We ran HSE06-D3(BJ)//r2SCAN+rVV10 on the reaction O-H* + O-B(OEt)2* → (O)2B(OEt)* + EtOH (later ligand exchange; following O-H* + B(OEt)3 → O-B(OEt)2* + EtOH; the grafted B is bonded to one O of the surface) on amorphous SiO2 with a surface OH density of 4.1 nm⁻² (cell area 1.45 nm²) (remark: one patch of a glass that a learned potential made) and found that its lowest unoccupied energy level of the product slab with respect to vacuum, without any gaseous by-product is -1.47 eV.